Calculations on Si-site Mg in ordered Ge₀.₂₅Si₀.₇₅ in P4̄m2, No. 115 (ordered alloy, Wyckoff 2g, site coordination 2 Si + 2 Ge, d_avg = 2.38 Å) with r2SCAN (remark: may be far off, from a poor partition) yield a Bader charge of the Mg atom (defect charge -1) of 1.51 e and a Bader charge of the Mg atom (defect charge -2) of 1.53 e. Calculations on the reaction Mg (adatom) + Ga (top layer) → Mg (top layer) + Ga (adatom) (incorporation of an adatom) on clean GaSb(110) (1.58 nm² cell) with r²SCAN+rVV10 yield a Bader charge of the Mg atom (in the top layer) of 1.49 e. With r²SCAN+rVV10, we obtain for a top Mg atom (originally bonded to 5 F) carrying 1 OH (the surface has 1 F fewer) on MgF₂(110) surface (lateral cell area of 1.58 nm²) a Bader charge of the Mg atom of 1.79 e, a total Bader charge of the ligands of -0.85 e, an outward displacement of the Mg atom of 0.02 Å, a length of the Mg atom's shortest bond to the surface of 1.92 Å and a number of the Mg atom's remaining bonds to the surface of 4.